crystal	symmetry	method	energy of mixing from RuAl and PtAl in the Pm-3m structure [meV/atom]	Poisson's ratio (Hill average)	longitudinal speed of sound in a polycrystal [km/s]	transverse speed of sound in a polycrystal [km/s]	elastic Debye temperature [K]
cubic Al8Pt3Ru5	Pm-3m	PET-OMat-S (machine-learned potential)	-125.7	0.254	5.964	3.427	473.1